DFT results

Q: What does r2SCAN meta-GGA give for the (100) surface of Sr2Ru3O8 (space group C2/m, no. 12) (outermost layer Sr, subsurface 4 O) (remark: The ionisation energy lies outside the usual range, so it may be wrong)?
A: The atom-projected moment m of the Ru atoms closest to the surface is 1.03 μB.

Q: What does HSE06 hybrid DFT give for the (100) surface of YCuO3 (space group Pnma) (ending in 2 O over Y, from the bulk band edges)?
A: The ionization energy is 6.94 eV.

Q: What does r2SCAN+rVV10 give for the (10-10) surface of CaAgBi (space group P63mc, no. 186) (outermost layer half a plane of Ca, subsurface AgBi)?
A: The surface energy σ is 0.94 J m⁻².

Task: estimate the r2SCAN meta-GGA result for the (001) surface of MgAu2F8 (space group P21/c) (ending in F over F and Au, from the bulk band edges).
Answer: CBM depth below vacuum 7.39 eV

Q: What does HSE06 hybrid DFT give for a niobium–sulfur defect pair (Nb_Hf–S_O) in monoclinic HfO2 (remark: a level of Nb_Hf–S_O may be missing)?
A: The (+5/+3) level relative to the valence band maximum is 1.29 eV, the (+5/+3) level's depth below the conduction band minimum is 4.40 eV, the (+3/+1) level relative to the valence band maximum is 1.76 eV, the (+3/+1) level's depth below the conduction band minimum is 3.93 eV, the (+1/0) level relative to the valence band maximum is 3.64 eV and the (+1/0) level's depth below the conduction band minimum is 2.04 eV.

Q: What does r2SCAN meta-GGA give for the neutral scandium vacancy (V_Sc) in Sc5TiN6 (space group C2/m, no. 12) (site 2a at 0 0 0, Sc-rich)?
A: The formation energy is 5.34 eV.

Task: estimate the r2SCAN meta-GGA result for the (101) surface of Cu2GaBSe4 (space group I-4, no. 82) (outermost layer Se, subsurface B, Se and Ga, from the bulk band edges).
Answer: CBM depth below vacuum 4.01 eV

Task: estimate the r2SCAN meta-GGA result for a neutral Si vacancy in Ca3Al3SbSi2O14 (space group P321) (Si-rich).
Answer: formation energy 12.59 eV